Computed values

Calculations on an interstitial Mo atom (Mo_i) in Ge4Se3S (P-1) (alloy with ordered site occupancies) with r2SCAN+rVV10 (remark: the spin is unsure; a lower state may be missing) yield a number of unpaired electrons in the +3 charge state of 3, a number of unpaired electrons in the -2 charge state of 0.0 and an on-site magnetic moment of Mo in the +3 charge state, integrated over the PAW sphere of 2.08 Bohr magnetons. With r2SCAN, we obtain for an interstitial Mn atom (Mn_i) in HfZrO4 (P-1) (alloy with ordered site occupancies) (remark: a lower state may be missing) a number of unpaired electrons in the +4 charge state of 3, a number of unpaired electrons in the +3 charge state of 4, a number of unpaired electrons in the +2 charge state of 3, a number of unpaired electrons in the 0 charge state of 3, a number of unpaired electrons in the -1 charge state of 2 and a number of unpaired electrons in the -2 charge state of 1. Calculations on Sn replacing Se (Sn_Se) in paraguanajuatite (Bi2Se3) (6c Wyckoff site, 3 Bi neighbors, mean distance 2.85 Å) with r2SCAN+rVV10 (remark: a lower state may be missing) yield a number of unpaired electrons in the +2 charge state of 0.0. With r2SCAN, we obtain for Re on Ga's site in GaAl7N8 (Cm) (an ordered alloy) (remark: the spin is unsure) a number of unpaired electrons in the +4 charge state of 0.0, a number of unpaired electrons in the +3 charge state of 1, a number of unpaired electrons in the +2 charge state of 2, a number of unpaired electrons in the +1 charge state of 1, a number of unpaired electrons in the 0 charge state of 0.0 and a number of unpaired electrons in the -1 charge state of 5. Calculations on As replacing O (As_O) in tetragonal BaTiO3 (P4mm) (Wyckoff 1b site, 2-fold coordinated by Ti, mean neighbour distance 2.05 Å) with r2SCAN (remark: the perfect host is probably unstable at 0 K; the spin is unsure) yield a number of unpaired electrons in the +7 charge state of 0.0. With r2SCAN, we obtain for a substitutional Bi impurity at the Al site in indium aluminum phosphide (InAl3P4) (P-43m) (atomically ordered alloy) a number of unpaired electrons in the +2 charge state of 0.0, a number of unpaired electrons in the +1 charge state of 1, a number of unpaired electrons in the 0 charge state of 0.0 and an on-site magnetic moment of Bi in the +1 charge state, integrated over the PAW sphere of -0.01 Bohr magnetons. Calculations on interstitial Ti in stibnite Sb2S3 (Pnma) with r2SCAN+rVV10 (remark: the spin is unsure; a lower state may be missing) yield a number of unpaired electrons in the +4 charge state of 0.0, a number of unpaired electrons in the +3 charge state of 1, a number of unpaired electrons in the -3 charge state of 1 and a number of unpaired electrons in the -4 charge state of 0.0. Calculations on Bi replacing Nb (Bi_Nb) in zeta-Nb2O5 with r2SCAN yield a number of unpaired electrons in the +1 charge state of 1, a number of unpaired electrons in the 0 charge state of 0.0 and a number of unpaired electrons in the -2 charge state of 0.0. With r2SCAN, we obtain for Sc on Ta's site in Ta3N5 (Cmcm) (on the 4c site with 6 N neighbours at a mean 2.08 Å) a number of unpaired electrons in the +3 charge state of 1, a number of unpaired electrons in the +2 charge state of 0.0 and an on-site magnetic moment of Sc in the +3 charge state, integrated over the PAW sphere of 0.06 Bohr magnetons. With r2SCAN, we obtain for Pt replacing Zn (Pt_Zn) in MgZnO2 (Pmc2_1) (alloy with ordered site occupancies) (remark: the spin is unsure) a number of unpaired electrons in the +2 charge state of 2, a number of unpaired electrons in the +1 charge state of 1, a number of unpaired electrons in the 0 charge state of 2, a number of unpaired electrons in the -1 charge state of 1, a number of unpaired electrons in the -2 charge state of 0.0 and an on-site magnetic moment of Pt in the +2 charge state, integrated over the PAW sphere of 1.01 Bohr magnetons. Calculations on K replacing Al (K_Al) in InAl3As4 (P-43m) (alloy with ordered site occupancies) with r2SCAN yield a number of unpaired electrons in the -1 charge state of 1 and a number of unpaired electrons in the -2 charge state of 0.0. With r2SCAN, we obtain for Cd on Mg's site in MgAl2O4 spinel (Fd-3m) a number of unpaired electrons in the +1 charge state of 1 and a number of unpaired electrons in the 0 charge state of 0.0. With r2SCAN+rVV10, we obtain for W replacing Cd (W_Cd) in Mg3CdTe4 (P-43m) (alloy with ordered site occupancies) (remark: the spin is unsure) a number of unpaired electrons in the +2 charge state of 2, a number of unpaired electrons in the +1 charge state of 3, a number of unpaired electrons in the -1 charge state of 5, an on-site magnetic moment of W in the +2 charge state, integrated over the PAW sphere of 1.65 Bohr magnetons, an on-site magnetic moment of W in the +1 charge state, integrated over the PAW sphere of 2.41 Bohr magnetons and an on-site magnetic moment of W in the -1 charge state, integrated over the PAW sphere of 3.51 Bohr magnetons. With r2SCAN, we obtain for Fe replacing Li (Fe_Li) in ferroelectric LiTaO3 (R3c) a number of unpaired electrons in the +4 charge state of 3, a number of unpaired electrons in the +2 charge state of 5, a number of unpaired electrons in the +1 charge state of 4, a number of unpaired electrons in the 0 charge state of 3, a number of unpaired electrons in the -1 charge state of 2 and an on-site magnetic moment of Fe in the +4 charge state, integrated over the PAW sphere of 2.48 Bohr magnetons. Calculations on vanadium replacing Ce in ceria (CeO2) (Fm-3m) with r2SCAN yield a number of unpaired electrons in the +2 charge state of 1, a number of unpaired electrons in the +1 charge state of 0.0, a number of unpaired electrons in the -1 charge state of 2, an on-site magnetic moment of V in the +2 charge state, integrated over the PAW sphere of -0.05 Bohr magnetons and an on-site magnetic moment of V in the -1 charge state, integrated over the PAW sphere of 1.82 Bohr magnetons. Calculations on Br replacing O (Br_O) in wurtzite BeO (P6_3mc) with r2SCAN yield a number of unpaired electrons in the +1 charge state of 0.0, a number of unpaired electrons in the 0 charge state of 1, a number of unpaired electrons in the -1 charge state of 0.0 and an on-site magnetic moment of Br in the 0 charge state, integrated over the PAW sphere of 0.00 Bohr magnetons. With r2SCAN, we obtain for B replacing Se (B_Se) in Zn4SeS3 (P-43m) (alloy with ordered site occupancies) (remark: the spin is unsure) a number of unpaired electrons in the +5 charge state of 0.0, a number of unpaired electrons in the +3 charge state of 0.0, a number of unpaired electrons in the 0 charge state of 1, a number of unpaired electrons in the -2 charge state of 1, an on-site magnetic moment of B in the 0 charge state, integrated over the PAW sphere of 0.27 Bohr magnetons and an on-site magnetic moment of B in the -2 charge state, integrated over the PAW sphere of 0.25 Bohr magnetons.